Calculated properties

gas-phase ion-pair formation e⁻ + InCl2(NEtMe) → InCl2⁻ + NEtMe⁺ (rearranged) + e⁻ | PBE0-D3(BJ)//ωB97X-D3(BJ) (remark: not checked against measurements) | thermochemical threshold at 0 K: 4.27 eV
oxygen-vacancy–fluorine complex near the interface of an amorphous HfO2 film on amorphous SiO2, 1.2 Å into the amorphous HfO2 from interface 1 | r²SCAN (remark: one site in one model; shallow levels aren't counted; includes a wider rearrangement of the stack) | stable defect charge from VBM to CBM of amorphous HfO2: 1 e
gas-phase reaction ZrF4(C2H4) → ZrF4 + C2H4 | a collision-limit estimate on ωB97M-V//PBE0-D3(BJ) (remark: not checked against measurements) | common logarithm of an upper bound on the high-pressure-limit rate constant in s⁻¹ at 200 °C: 12.8
zinc monoxide (P6_3mc), wurtzite structure, in shear on (11-22) along [-1-123], other stresses relaxed | PBEsol (remark: not checked against measurements) | engineering shear strain γ at the ideal shear strength: 24.5 %